Calculated properties

r2SCAN run on MgSeO3 in Pnma finished: cell parameter a = 5.914 angstrom, length of lattice vector b = 7.643 angstrom, unit-cell parameter c = 5.002 angstrom
r2SCAN run on Te12 Th7 in P-6 finished: cell parameter a = 12.57 angstrom, unit-cell parameter c = 4.385 angstrom
PBEsol run on quadruple perovskite EuCu3Mn4O12, Fe_Mn, 1 in 8 (remark: not the ground state) finished: cell parameter a = 7.173 angstrom, ⟨dNN⟩ (dopant site, 6-fold coordination) = 1.896 angstrom, volume change per atom = -0.567 %
r2SCAN run on La1 Zr8 in I4/mmm finished: cell parameter a = 9.804 angstrom, unit-cell parameter c = 4.551 angstrom
r2SCAN run on ordered Ga0.8Al0.2As0.4Sb0.6 in Cm finished: cell parameter a = 13.94 angstrom, length of lattice vector b = 4.212 angstrom, unit-cell parameter c = 10.32 angstrom
r2SCAN run on ordered AgGaSe1.5Te0.5 in C2, Sb_Se (site 1 of 2), 1 in 12 (remark: doubtful) finished: cell parameter a = 12.97 angstrom, length of lattice vector b = 6.005 angstrom, unit-cell parameter c = 6.157 angstrom
r²SCAN+D3(BJ) run on ε-InSe, Cl_Se (site 1 of 2), 1 in 16 finished: cell parameter a = 4.032 angstrom, unit-cell parameter c = 16.82 angstrom, ⟨dNN⟩ (dopant site, 3-fold coordination) = 2.748 angstrom, volume change per atom = 0.041 %
r²SCAN+D3(BJ) run on cinnabar (HgS) finished: cell parameter a = 4.180 angstrom, unit-cell parameter c = 9.555 angstrom [experiment: a = 4.15, c = 9.51 Å (cinnabar)]
r2SCAN run on Ni3Si in Pm-3m, Au substituting for Si, 1 in 8 finished: cell parameter a = 3.492 angstrom, ⟨dNN⟩ (dopant site, 12-fold coordination) = 2.556 angstrom, volume change per atom = 2.385 %
r2SCAN run on ordered ZnSn0.5Ge0.5As2 in I-4, Si_Sn, 1 in 5 finished: cell parameter a = 5.739 angstrom, unit-cell parameter c = 11.41 angstrom, ⟨dNN⟩ (dopant site, 4-fold coordination) = 2.387 angstrom, volume change per atom = -1.655 %
PBEsol run on C2 Fe4 Ga1 Zn1 in P-6m2 finished: cell parameter a = 2.805 angstrom, unit-cell parameter c = 12.08 angstrom
r2SCAN run on TaNb5C6 in R32 finished: cell parameter a = 6.405 angstrom, unit-cell parameter c = 13.32 angstrom
HSE06 run on Mg3 N2 in Ia-3, Fe_Mg, 1 in 24 finished: cell parameter a = 9.912 angstrom, ⟨dNN⟩ (dopant site, 4-fold coordination) = 2.153 angstrom, volume change per atom = -0.202 %
r2SCAN run on Sr2PdZn in R3m finished: cell parameter a = 4.427 angstrom, unit-cell parameter c = 23.65 angstrom
r2SCAN run on As4 Ga7 P3 in R3, Hg_Ga (site 3 of 3), 1 in 14 finished: cell parameter a = 10.45 angstrom, unit-cell parameter c = 9.744 angstrom, ⟨dNN⟩ (dopant site, 4-fold coordination) = 2.581 angstrom, volume change per atom = 1.432 %
HSE06 run on thortveitite-type Sc2Ge2O7 in C2/m, Ag substituting for Sc, 12.5% Ag finished: cell parameter a = 6.440 angstrom, length of lattice vector b = 8.790 angstrom, unit-cell parameter c = 4.931 angstrom, ⟨dNN⟩ (dopant site, 6-fold coordination) = 2.174 angstrom, volume change per atom = -0.128 %
PBEsol run on EuMg2H6 in P4/mmm finished: cell parameter a = 3.670 angstrom, unit-cell parameter c = 7.973 angstrom
r2SCAN run on Ti3TaWC5 in R3m finished: cell parameter a = 3.082 angstrom, unit-cell parameter c = 37.79 angstrom
PBEsol run on Co4 Cu1 Ti1 in F-43m, Zn_Cu, 1 in 4 finished: cell parameter a = 6.511 angstrom, ⟨dNN⟩ (dopant site, 16-fold coordination) = 2.745 angstrom, volume change per atom = 0.248 %
r2SCAN run on ordered In0.5Al0.5P0.75As0.25 in Fmm2 finished: cell parameter a = 8.085 angstrom, length of lattice vector b = 8.119 angstrom, unit-cell parameter c = 11.48 angstrom
PBEsol run on URu2Si2 in C2/m, Y substituting for U, 1 in 6 finished: cell parameter a = 5.803 angstrom, length of lattice vector b = 9.473 angstrom, unit-cell parameter c = 4.105 angstrom, ⟨dNN⟩ (dopant site, 18-fold coordination) = 3.191 angstrom, volume change per atom = 0.266 %
HSE06 run on kesterite-type Cu2ZnGeS4, Ni_Cu (site 2 of 2), 12.5% Ni finished: cell parameter a = 5.376 angstrom, unit-cell parameter c = 10.48 angstrom, ⟨dNN⟩ (dopant site, 4-fold coordination) = 2.315 angstrom, volume change per atom = -0.014 %
r2SCAN run on Cu3Au-type PdCu3, Ir_Cu, 1 in 24 finished: cell parameter a = 3.683 angstrom, ⟨dNN⟩ (dopant site, 12-fold coordination) = 2.625 angstrom, volume change per atom = 0.854 %
r²SCAN+rVV10 run on Sb1 Sn1 Te3 in P21/m finished: cell parameter a = 7.303 angstrom, length of lattice vector b = 4.256 angstrom, unit-cell parameter c = 10.42 angstrom, ρ = 6.388 g/cm^3, mean nearest-neighbor separation = 2.999 angstrom, lattice angle β of the conventional cell = 90.62 deg